CoPt2Ni in R-3m by EAM (force field) → bulk modulus 222 GPa
PdAuAgIn in I-4m2 by PET-MAD-S 1.6 (machine-learned potential) → bulk modulus 108 GPa
Cs2TlVSe4 in I-42m by PBEsol → bulk modulus 17 GPa
Zr2NbSi2 in P4/mbm by PBEsol → bulk modulus 163 GPa
Zn5CdS5Se in P2 by HSE06 → bulk modulus 70 GPa
Ba3SrN2FBr in Pm by SevenNet-0+D3(BJ) (machine-learned potential) → bulk modulus 46 GPa
Y3Ag2In in P4/mmm by SevenNet-l3i5 (machine-learned potential) → bulk modulus 62 GPa
Ni2InSn3 in Pn-3m by r2SCAN → bulk modulus 94 GPa
Ni4Cu3Zn in I4/mmm by PBEsol → bulk modulus 192 GPa
FeCoPd2AsP in I2_12_12_1 by MACE-MPA-0 (machine-learned potential) → bulk modulus 176 GPa
Mg4Sc5Rh in P4/mmm by PBEsol → bulk modulus 55 GPa
Ba3Ni2O6 in I4/mmm by PBEsol → bulk modulus 110 GPa
PbSi2Ge3 in C2221 by r2SCAN → bulk modulus 67 GPa
Cd5PbS6 in C2/m by PBEsol → bulk modulus 78 GPa
Hf2ZrVN4 in R3m by PBEsol → bulk modulus 282 GPa
VPt5Ni6 in Immm by PET-OMat-S (machine-learned potential) → bulk modulus 216 GPa
Nb4SiBi2 in I4/mcm by PBEsol → bulk modulus 126 GPa
Ba2AuO4 in I4/mmm by PBEsol → bulk modulus 110 GPa
ordered Cd0.25Zn0.375Hg0.375S0.25Te0.75 in C2 by Stillinger-Weber (force field) → bulk modulus 53 GPa
MnFe3PdNi5 in Pmm2 by r2SCAN (remark: doubtful: it relaxed to a cell whose proportions differ from the given one's by over 8%) → bulk modulus 176 GPa
Sc2ZrO in Cmmm by MACE-MPA-0 (machine-learned potential) → bulk modulus 113 GPa
ordered Hf2.5Ti1.5CN2 in P1 by PET-OMAD-S (machine-learned potential) → bulk modulus 200 GPa
ordered AgFeRh4Al0.5Ga1.5 in I4/mmm by PBEsol → bulk modulus 209 GPa
Ni5Al in Pmmn by MEAM (force field) (remark: doubtful: it relaxed to a cell whose proportions differ from the given one's by over 8%) → bulk modulus 182 GPa